SnZrS3Te (P1), 1/1 SL
functional: r²SCAN
mean Zr–neighbor distance (4 nearest neighbors): 2.510 angstrom

SnZrS2Se2 (C2), 1/1 SL
functional: GGA-PBE
mean Zr–neighbor distance (4 nearest neighbors): 2.496 angstrom
mean Sn–neighbor distance (4 nearest neighbors): 2.501 angstrom